First-principles data

HSE06 run on 4H-silicon carbide, Ni_Si, 4H polytype, charge 0, spin 1, on the hexagonal site of Si, about Cs symmetry, nucleus: C with 3 Si at 1.87 to 1.91 Å and 1 Ni at 1.95 Å, 1.95 Å from the atom with the most spin, mean of 2 alike finished: smallest-magnitude principal component of the carbon-13 HFC tensor = 6.02 MHz, middle principal component of the carbon-13 HFC tensor (ordered by magnitude) = -6.03 MHz, principal ¹³C hyperfine coupling constant of largest magnitude = 10.9 MHz, part of the ¹³C hyperfine constant a_iso due to core-electron spin polarization = 1.29 MHz